ordered W₀.₇₅Mo₀.₂₅Se₂ (space group Pmm2), +4.5% biaxial strain parallel to (010), zero out-of-plane strain
functional: GGA-PBE
mean electron mass: 0.55 m_e

Fe2 Mn1 Pt9 (space group P4/mmm)
functional: DFT-LDA
density of states within about 0.4 eV of the Fermi level: 0.953 states/eV per atom
spin polarisation near the Fermi level: -21.03 %
largest spin moment on one atom: 3.700 μB

B3 In1 N4 (space group P-6m2)
functional: GW (G0W0@PBEsol)
computed band gap: 1.25 eV

C1 Hf2 N1 Ti4 (space group P-3m1)
functional: DFT-LDA
density of states within about 0.2 eV of the Fermi level: 0.785 states/eV per atom